Computed values

The band of the O-H stretch of OH bonded to Si (2 modes per cell) at the reacting site before the step O-H* + RuCp2 → O-Ru(C5H5)* + CpH on α-cristobalite SiO2(101) with 4.9 single silanols per nm² (1.6 nm² cell) was studied in rev-vdW-DF2 (remark: not checked against measurements), where its surface-normal component of the infrared intensity per cell equals 6.0 km/mol.

The band of the antisymmetric deformation of SnH3 bonded to Si (2 modes per cell) at the reacting site after the step SnH4(g) → SnH3* + H* (at an adatom and the nearest rest atom (bare Si and bare Si)) on clean Si(111)-2×2 with adatoms (cell area 1.5 nm²) was studied in DFT-PBEsol (remark: not checked against measurements; the product may have lower forms), where its surface-normal component of the infrared intensity per cell equals 0.0 km/mol.